Calculated properties

With rev-vdW-DF2, we obtain for IrF₂/IrSi(011), Si-terminated, axes b < a < c (remark: some starts fell apart, so it may be short-lived) a shortest adsorbate-to-substrate Ir–Si bond distance of 2.31 Å, a shortest bond between an Ir atom of the adsorbate and an Ir atom of the surface of 2.78 Å and a longest Ir-F bond length in the adsorbate of 1.94 Å.